Computed values

| Compound | Case | Functional | Remark | Result |
|---|---|---|---|---|
| thermal atomic layer deposition of Ru on Ru(10-11) from Ru(tmm)(CO)<sub>3</sub> and H<sub>2</sub>, with the metal precursor dosed first | doses: 10 Pa for 2 s then 100 Pa for 10 s, with 5 s purges, tmm: trimethylenemethane | a mean-field microkinetic model on rev-vdW-DF2 (worse than guessing on published processes) | this model missed its lab check; the model has no sink for the precursor's carbon, so any that stays limits growth; no growth of Ru, with solid C favoured; that may be false, as this functional puts deposition too far uphill | net Ru GPC at 200 °C 0.0053 atoms/nm² |
| reaction Mo(PhEt)2* → Mo(PhEt)* + PhEt* on Mo(110) precovered with 1.1 PhEt per nm² | 1.75 nm² cell, PhEt: ethylbenzene | r2SCAN+rVV10//rev-vdW-DF2 | the same calculation in rev-vdW-DF2 missed its lab check on clean surfaces' barriers; the clean surface's value is doubtful; only an estimate, as no saddle converged | transition-state destabilization relative to the clean surface, both energies referenced to the gas (positive = less stable) 0.34 eV |
| CH3F adsorbed on Al-terminated D023-ZrAl3(110) | - | rev-vdW-DF2 | this method missed its lab check | adsorption energy ΔE<sub>ads</sub> (exothermic negative) -0.29 eV; ΔE<sub>f</sub> (vs. CH<sub>4</sub>(g), HF(g), H<sub>2</sub>(g)) 0.82 eV |
| loss of one H atom from adsorbed CHC(O)O to the Ir(100) surface, leaving CC(O)O* and H* | - | harmonic transition-state theory on r2SCAN+rVV10//rev-vdW-DF2 | the same calculation in rev-vdW-DF2 missed its lab check on barriers | log10 of the rate constant of the forward reaction in s⁻¹ at 200 °C 3.7; log10 of the rate constant of the forward reaction in s⁻¹ at 300 °C 5.4; log10 of the rate constant of the forward reaction in s⁻¹ at 400 °C 6.6; log10 of the reverse rate coefficient in s⁻¹ per surface site at 300 °C, for unit coverages of the reacting species 5.7 |